Within LAK on r2SCAN geometries, an O atom (bonded to 2 In, 1 Ga and 1 Zn at 1.90 to 2.28 Å) (the higher in coupling of 2 such) in amorphous multicomponent oxide with In, Ga and Zn cations in a mole ratio of 3:2:1 (defect-free quenched configuration #5) (remark: such values missed their lab check; a learned potential made the glass) is found to have a ¹⁷O QCC (C_Q) of -2.56 MHz. Within DFT (r2SCAN), an O atom (of a hydroxyl; neighbours Ga at 1.96 Å (which has 5 O), In at 2.17 Å (6 O), In at 2.64 Å (7 O); H at 1.000 Å; 1.0 Å from the defect) at an O vacancy holding two H (charge +2; as one H on metal and a hydroxyl; the missing O was bonded to 1 In and 2 Ga; nearest metals Ga at 1.9 Å, In at 2.2 Å, Ga at 2.5 Å, Ga at 2.8 Å and Ga at 3.6 Å) in amorphous In-Ga mixed oxide with a molar In-to-Ga ratio of 1:2 (remark: such values missed their lab check; a learned potential made the glass) is found to have a ¹⁷O QCC (C_Q) of 4.71 MHz and an asymmetry parameter η of the electric field gradient tensor of 0.69.